Simulation summary

formula  space group  method  result  experimental value
Sc4SbTe3  P63/mmc, hexagonal  r²SCAN  mass density 5.50 g/cm³; E_hull (compound itself excluded from the hull) -6 meV atom⁻¹; cohesive energy 4.50 eV/atom; DOS(EF) 0.53 per eV per atom  -
half-Heusler LiMgP  -  r2SCAN+rVV10  mass density 1.94 g/cm³; E_hull (compound itself excluded from the hull) -91 meV atom⁻¹; cohesive energy 3.22 eV/atom  -
Fe14AlGe  Cmmm, orthorhombic  r²SCAN  mass density 7.66 g/cm³; E_hull (compound itself excluded from the hull) 30 meV atom⁻¹; cohesive energy 4.60 eV/atom; DOS(EF) 0.53 per eV per atom  -
γ-Bi2WO6  -  r²SCAN  mass density 9.28 g/cm³; E_hull (compound itself excluded from the hull) -44 meV atom⁻¹; cohesive energy 5.13 eV/atom  density 9.5 g/cm³